According to transition-state theory on rev-vdW-DF2//r2SCAN+rVV10, the reaction [C6H9]* + RuO4 → [C6H9]O2RuO2* at a full inhibitor layer of 1-hexyne (bound by BuCCH → C6H9* + ½ H2; 5.6 per nm²) on bare TiN(100) (1.78 nm² cell, gas at 10 Pa) (remark: not checked against measurements; from a constrained structure, not a true saddle; its electronic state is in doubt; other bonds change too; the adsorbed precursor is ionized, so this holds only at about one per cell; the rate leaves out the wait in a deeper state, so may be far too fast; the top may be a constrained point on the way into the layer; with estimated vibrations) has an activation energy of the reaction from the adsorbed state, from the local Arrhenius slope at 250 °C of 0.40 eV and a log10 of the forward rate constant from the adsorbed state (s⁻¹) at 250 °C of 8.2.
At the HSE06-D3(BJ)//r2SCAN+rVV10 level, an inhibitor layer of (dimethylamino)dimethyl(3,3,3-trifluoropropyl)silane (bound by SiMe2(C2H4CF3)(NMe2) + H* → SiC5H10F3* + C2H7N) on amorphous HfO2 surface with an OH density of 6.7 nm⁻² (cell footprint 1.19 nm²) (remark: r2SCAN+rVV10 missed its lab check on layers' densities and losses; one patch of a glass that a learned potential made) shows a full-layer coverage, until sites run out or further molecules gain over 0.5 eV less than the first of 1.7 molecules per nm².
According to HSE06-D3(BJ)//r2SCAN+rVV10, MoO2Cl2 adsorbed on a full inhibitor layer of benzoic acid (bound by PhCOOH + OH* → C7H5O2* + H2O; 3.4 per nm²) on amorphous SiO2 with 4.1 OH per nm² (1.45 nm² cell) (remark: not checked against measurements; one patch of a glass that a learned potential made; the slab has a lower form) has a non-dissociative adsorption energy (negative if bound) of -0.57 eV.
According to optB88-vdW//r2SCAN+rVV10, tetrakis(dimethylamido)hafnium adsorbed on a full inhibitor layer of butyl(dimethylamino)dimethylsilane (bound by SiMe2(nBu)(NMe2) → SiC8H20N* + ½ H2; 1.9 per nm²), less one molecule per cell, on bare Ru(0001) (1.57 nm² cell) (remark: not checked against measurements; the inhibitors move aside, over an unknown barrier) has a non-dissociative adsorption energy (negative if bound) of -1.99 eV.